Calculated properties

r2SCAN predicts that MnNi3Al4 [Cmmm, no. 65] has a density of 5.73 g/cc, an E_hull (compound itself excluded from the hull) of 41 meV/atom, an atomization energy per atom of 4.49 eV per atom and a DOS(EF) of 0.44 per eV per atom.

r2SCAN+U predicts that Ba2ZnNiO5 [Amm2, no. 38] has a density of 6.03 g/cc and an E_hull (compound itself excluded from the hull) of 72 meV/atom.

r2SCAN predicts that ordered CuInSe1.5S0.5 [C2, no. 5] has a density of 5.49 g/cc, an E_hull (compound itself excluded from the hull) of 2 meV/atom and an atomization energy per atom of 3.47 eV per atom.

r2SCAN+rVV10 predicts that ZnAu2SnS4 [I-4, no. 82] has a density of 6.59 g/cc, an E_hull (compound itself excluded from the hull) of 164 meV/atom and an atomization energy per atom of 3.43 eV per atom.